{"formula": "ordered Sn0.5Si0.5O2", "sg": "P2", "case": "at a pressure of 4.5 GPa", "xc": "PBEsol", "largest Sn–ligand distance in the first coordination shell [Å]": 2.231, "relative volume variation [%]": -11.23}
{"formula": "AgCu5Sn2", "sg": "Pm", "case": "+2.4% [001] uniaxial strain", "xc": "LDA", "remark": "doubtful", "largest Sn–ligand distance in the first coordination shell [Å]": 2.926}